Calculated properties

Crystal & Space group & lab value & Functional & Result \\
\hline
Tl$_3$CeY$_3$Se$_8$ & R$\bar{3}$m, no. 166 & - & r2SCAN+rVV10 & electrons per atom (filled shells, Y 4d) 1.8; electrons per atom (filled shells, Se 4p) 4.6; band centre from the valence band top (filled shells, Se 4p) -2.31 eV \\
Cs$_6$AuH$_5$ & C2/m, no. 12 & - & r2SCAN+rVV10 & distance to the next valence band 0.21 eV \\
Sr$_3$SbP & P2$_1$/c, no. 14 & - & r2SCAN+rVV10 & mean Bader charge (Sr) 1.37 e; mean Bader charge (Sb) -2.05 e; mean Bader charge (P) -2.07 e \\
Ca$_3$GaO & Pm$\bar{3}$m, no. 221 & - & r²SCAN & field gradient Vzz (Ca) -4.45 ×10²¹ V/m²; field gradient's asymmetry (Ca) 0.00; quadrupole coupling size (Ca) 4.39 MHz; highest NQR line (Ca) 0.941 MHz; field gradient Vzz (Ga) 3.87 ×10²¹ V/m²; field gradient's asymmetry (Ga) 0.00 \\
ordered Hf$_{0.5}$Zr$_{0.5}$Ir & Cmcm, no. 63 & - & r²SCAN & absorption of a small sphere in water (400 to 700 nm) 12 μm²/μm³; absorption of a small sphere in water (700 to 1350 nm) 4.1 μm²/μm³ \\
ZrCrNi$_4$ & F$\bar{4}$3m, no. 216 & - & r²SCAN & elastic constant (C11) 287 GPa; elastic constant (C12) 127 GPa; elastic constant (C44) 102 GPa \\
Sr2PtO3 & Immm & - & r²SCAN & energy above hull 22 meV/atom; cohesive energy 5.23 eV/atom; density 7.59 g/cm³; formation energy with spin-orbit coupling -2.258 eV/atom \\
SnAs$_4$S$_7$ & P2$_1$/m, no. 11 & - & r2SCAN+rVV10 & hole mass (at 23° from the normal to the bc plane) 0.20 m_e; hole mass (along b) 0.35 m_e; hole mass (at 9° from [10−1]) 0.69 m_e \\
CaGa6Te10 & C2 & - & r²SCAN & r2SCAN gap without the coupling 1.27 eV \\
HgS & P4$_2$/mnm, no. 136 & HgS (red HgS, P3121): band gap 2.1 eV & HSE06 & calculated band gap 0.55 eV \\
KAg$_2$Sb$_2$ & C2/m, no. 12 & - & r2SCAN+rVV10 & permittivity at 633 nm (ε1) 7.8; permittivity at 633 nm (ε2) 14 \\
La$_3$BiNTe & P2$_1$/m, no. 11 & - & r2SCAN+rVV10 & electrons per atom (filled shells, Bi 6p) 3.7; band centre from the Fermi level (filled shells, Bi 6p) -2.15 eV; electrons per atom (filled shells, N 2p) 3.8; band centre from the Fermi level (filled shells, N 2p) -2.82 eV; electrons per atom (filled shells, Te 5s) 1.6; band centre from the Fermi level (filled shells, Te 5s) -12.04 eV \\